Simulation summary

Within PBEsol on HSE06 geometries, Ge on Si's site next to interstitial Si in diamond cubic Si in Fd-3m (charge +1, spin 1/2, about Cs symmetry, nucleus: Si with 4 Si at 2.35 to 2.37 Å, 4.48 Å from the atom with the most spin, mean of 2 alike) (remark: this charge is never the stable one) is found to have a net spin on the atom (in its Voronoi cell) of 0.021 electrons.
Interstitial H next to interstitial O in 4H-SiC in P63mc (4H polytype, charge 0, spin 1/2, about C1 symmetry, nucleus: C with 4 Si at 1.87 to 1.90 Å, 4.48 Å from the atom with the most spin) was studied in r²SCAN on HSE06 geometries (remark: this charge is never the stable one), where its net spin on the atom (in its Voronoi cell) equals 0.012 electrons.
A pair made of an oxygen self-interstitial and carbon at the silicon position ($\mathrm{O_{i}}$–$\mathrm{C_{Si}}$) in low quartz (O$_{2}$Si) (charge +1, spin 1/2, about C1 symmetry, nucleus: Si with 4 O at 1.61 to 1.62 Å, 2.97 Å from the atom with the most spin) was studied in HSE06, where its net spin on the atom (in its Voronoi cell) equals 0.000 electrons.
Tungsten at an interstitial site ($\mathrm{W_{i}}$) in monoclinic HfO$_{2}$ in #14 (charge -3, spin 1/2, about C1 symmetry, nucleus: Hf with 7 O at 2.06 to 2.35 Å and 1 W at 2.73 Å, 2.73 Å from the atom with the most spin) was studied in DD-PBE0 on HSE06 geometries (remark: this charge is never the stable one), where its net spin on the atom (in its Voronoi cell) equals 0.034 electrons.